MnSiS3, 2D sheet by GGA-PBE (remark: doubtful: it includes the strain energy of another functional's geometry) => formation energy -0.43 eV per atom
trigonal ordered In0.5Ga0.25Al0.25O (space group P-3m1, trigonal) by GGA-PBEsol => formation energy -1.87 eV per atom
rhombohedral ordered KTa0.5Nb0.5O3 (space group R3m, rhombohedral) by r2SCAN+rVV10 (remark: doubtful: it includes the strain energy of another functional's geometry) => formation energy -2.94 eV per atom
rhombohedral Hf2TiNbN4 (space group R3m, rhombohedral) by GGA-PBEsol => formation energy -1.77 eV per atom
tetragonal SnPbSi6 (space group P-42m, tetragonal) by rev-vdW-DF2 => formation energy 0.24 eV per atom
trigonal ordered GaSe0.25S0.75 (space group P3m1, trigonal) by revPBE+D3(BJ) => formation energy -0.70 eV per atom
rhombohedral Al4NAsSb2 (space group R3m, rhombohedral) by r²SCAN (remark: doubtful: it includes the strain energy of another functional's geometry) => formation energy -0.21 eV per atom
trigonal ordered GaSe0.875S0.125 (space group P3m1, trigonal) by PBE+D3 (remark: doubtful: it includes the strain energy of another functional's geometry) => formation energy -0.64 eV per atom
orthorhombic AlBN2 (space group Cmm2, orthorhombic) by LDA (remark: doubtful: it includes the strain energy of another functional's geometry) => formation energy -1.00 eV per atom
cubic tin nitride (space group I-43d, cubic) by GGA-PBE (remark: doubtful: it includes the strain energy of another functional's geometry) => formation energy 0.36 eV per atom
Ru3Co2NiAl6 (space group Cmmm) by GGA-PBEsol => formation energy -0.64 eV per atom
L12 AuAg3 (space group Pm-3m, cubic) by GGA-PBE => formation energy -0.05 eV per atom